Simulation summary

| compound | symmetry | functional | result |
|---|---|---|---|
| SrZn2As2 | Pnma | r2SCAN meta-GGA | V_zz at the Sr nucleus -2.70 ×10²¹ V/m²; asymmetry parameter of the electric field gradient at Sr 0.74; magnitude of C_Q(Sr) 19.9 MHz; position of the highest-frequency peak in the strontium NQR spectrum 3.17 MHz |
| Pd₂Pt₃Zn | No. 70 | r2SCAN meta-GGA | interband contribution to ε_2 at 3 eV 11; interband contribution to ε_2 at 5 eV 5.1 |